Simulation summary

Q: What does r2SCAN give for Sc$_{6}$MnAl$_{2}$ in P$\bar{6}$2m?
A: The CIE L* is 74, the a* value is 1, the b* (CIELAB color) is 0.00 and the CIELAB chroma C* is 1.

Q: What does r2SCAN give for YMg$_{6}$Zr in P$\bar{6}$m2?
A: The CIE L* is 81, the a* value is 0.00, the b* (CIELAB color) is 2 and the CIELAB chroma C* is 2.

Task: estimate the r2SCAN result for PdAu$_{2}$ in C2/m.
Answer: CIE L* 80, a* value 1, b* (CIELAB color) 4 and CIELAB chroma C* 4

Q: What does r2SCAN give for Y$_{5}$Mg$_{4}$Ru in P4/mmm?
A: The CIE L* is 76, the a* value is 2, the b* (CIELAB color) is 1 and the CIELAB chroma C* is 2.

Task: estimate the r2SCAN result for LaRh2Bi2 in P21/m.
Answer: CIE L* 73, a* value 1, b* (CIELAB color) 4 and CIELAB chroma C* 4

Task: estimate the r2SCAN result for ScZr$_{2}$Al in P4/mmm.
Answer: CIE L* 82, a* value 2, b* (CIELAB color) 5 and CIELAB chroma C* 5

Q: What does r2SCAN give for Mg$_{4}$Cu$_{2}$Zn in R$\bar{3}$m?
A: The CIE L* is 91, the a* value is -5, the b* (CIELAB color) is -2 and the CIELAB chroma C* is 5.

Q: What does r2SCAN give for Hf$_{2}$TaB$_{6}$ in P6/mmm?
A: The CIE L* is 74, the a* value is 1, the b* (CIELAB color) is 1 and the CIELAB chroma C* is 2.

Q: What does r2SCAN give for LaSc$_{2}$MgPd$_{4}$ in R$\bar{3}$m?
A: The CIE L* is 74, the a* value is 8, the b* (CIELAB color) is 4 and the CIELAB chroma C* is 9.

Task: estimate the r2SCAN result for Cu$_{5}$Ge$_{2}$ in Cmcm.
Answer: CIE L* 86, a* value 7, b* (CIELAB color) 10 and CIELAB chroma C* 12

Q: What does r2SCAN give for Ca3Ag3SiP2 in P-62m?
A: The CIE L* is 70, the a* value is -2, the b* (CIELAB color) is -8 and the CIELAB chroma C* is 8.

Task: estimate the r2SCAN result for V$_{2}$Mo in I4/mmm.
Answer: CIE L* 82, a* value -2, b* (CIELAB color) 2 and CIELAB chroma C* 3

Task: estimate the r2SCAN result for Ba4AgTi3O12 in Im-3m.
Answer: CIE L* 37, a* value 4, b* (CIELAB color) -14 and CIELAB chroma C* 15

Q: What does r2SCAN give for CaMg$_{2}$Pd$_{2}$As$_{2}$ in R$\bar{3}$m?
A: The CIE L* is 67, the a* value is 6, the b* (CIELAB color) is 1 and the CIELAB chroma C* is 6.

Task: estimate the r2SCAN result for LaNi$_{2}$B$_{2}$C in I4/mmm.
Answer: CIE L* 77, a* value -3, b* (CIELAB color) 0.00 and CIELAB chroma C* 3

Q: What does r2SCAN give for Y4GePSe2 in P2/m?
A: The CIE L* is 62, the a* value is 2, the b* (CIELAB color) is 2 and the CIELAB chroma C* is 2.

Task: estimate the r2SCAN result for CuPSe in Pnma.
Answer: CIE L* 67, a* value -4, b* (CIELAB color) -2 and CIELAB chroma C* 5

Q: What does r2SCAN give for Ni$_{2}$NbGa in P6$_{3}$/mmc?
A: The CIE L* is 81, the a* value is -1, the b* (CIELAB color) is 3 and the CIELAB chroma C* is 4.

Q: What does r2SCAN give for V$_{6}$AuSn in Pm$\bar{3}$?
A: The CIE L* is 80, the a* value is -2, the b* (CIELAB color) is 1 and the CIELAB chroma C* is 2.

Q: What does r2SCAN give for Ag$_{2}$ZnAl in P2/m?
A: The CIE L* is 89, the a* value is -1, the b* (CIELAB color) is 1 and the CIELAB chroma C* is 1.

Q: What does r2SCAN give for V4Mn2Fe3 in P-3m1?
A: The CIE L* is 76, the a* value is 2, the b* (CIELAB color) is -1 and the CIELAB chroma C* is 2.

Task: estimate the r2SCAN result for Sr$_{2}$Cu$_{4}$Zn$_{5}$ in C2/m.
Answer: CIE L* 89, a* value -2, b* (CIELAB color) 9 and CIELAB chroma C* 9

Task: estimate the r2SCAN result for MgCu6Al8 in R-3.
Answer: CIE L* 81, a* value -1, b* (CIELAB color) -3 and CIELAB chroma C* 3

Q: What does r2SCAN give for La$_{2}$Rh$_{4}$Ge$_{3}$As in P$\bar{4}$m2?
A: The CIE L* is 73, the a* value is -1, the b* (CIELAB color) is 0.00 and the CIELAB chroma C* is 1.

Q: What does r²SCAN+rVV10 give for La$_{3}$SiN in Pnma?
A: The CIE L* is 74, the a* value is -2, the b* (CIELAB color) is 5 and the CIELAB chroma C* is 5.

Task: estimate the r2SCAN result for Y$_{6}$ON$_{5}$ in C2/m.
Answer: CIE L* 42, a* value -7, b* (CIELAB color) -18 and CIELAB chroma C* 19

Q: What does r2SCAN give for Sr$_{2}$PtAu$_{2}$ in C2/m?
A: The CIE L* is 70, the a* value is 0.00, the b* (CIELAB color) is -1 and the CIELAB chroma C* is 1.

Q: What does r²SCAN+rVV10 give for Ba$_{3}$BiAs in Cmmm?
A: The CIE L* is 65, the a* value is -1, the b* (CIELAB color) is -5 and the CIELAB chroma C* is 5.

Q: What does r2SCAN give for SrCaAgSi$_{3}$ in Fmmm?
A: The CIE L* is 69, the a* value is -1, the b* (CIELAB color) is -7 and the CIELAB chroma C* is 7.

Q: What does r²SCAN+rVV10 give for Sr2Au4SnSb3 in P-4m2?
A: The CIE L* is 76, the a* value is -3, the b* (CIELAB color) is 3 and the CIELAB chroma C* is 4.

Task: estimate the r2SCAN result for Sc$_{4}$Pd$_{2}$AuGa in R$\bar{3}$m.
Answer: CIE L* 67, a* value 4, b* (CIELAB color) 9 and CIELAB chroma C* 10

Task: estimate the r2SCAN result for Y$_{2}$Pd$_{2}$Zn$_{15}$ in R$\bar{3}$m.
Answer: CIE L* 80, a* value 5, b* (CIELAB color) 1 and CIELAB chroma C* 5